Calculated properties

Compound, Symmetry, System, Method, Remark, Result
BaYCuSe3, Cmcm, "bands: hse06, direction: fastest, kelvin: 300, field: 100, length: 50, mass: 0.4", "ensemble Monte Carlo (on r2SCAN's valleys corrected by HSE06, with an input set by hand)", with an input chosen by hand, maximum drift velocity of electrons 0.79 10⁷ cm/s; field at which electrons reach 90% of their maximum velocity 130 kV/cm; field at the electrons' peak velocity 170 kV/cm; fall of the electrons' velocity between the field of its maximum and twice that field 27 %; drift velocity of electrons at 100 kV/cm 0.54 10⁷ cm/s; mean energy of electrons at 100 kV/cm 0.079 eV
orthorhombic SeSn, "Pnma, #62", "bands: hse06, direction: fastest, kelvin: 300, field: 100, length: 50, screening: 0.074", "ensemble Monte Carlo (on r2SCAN's valleys corrected by HSE06, with an input set by hand)", "with an input chosen by hand, with couplings borrowed from higher states", maximum drift velocity of electrons 0.70 10⁷ cm/s; field at which electrons reach 90% of their maximum velocity 80 kV/cm; fall of the electrons' velocity between the field of its maximum and twice that field 15 %; drift velocity of electrons at 100 kV/cm 0.69 10⁷ cm/s; mean energy of electrons at 100 kV/cm 0.305 eV; mean velocity of electrons over their first 50 nm at 100 kV/cm 0.74 10⁷ cm/s